CoPd3Ge2Si2 [Pm] was studied in optB88-vdW, where its V/N equals 15.3 Å^3/atom.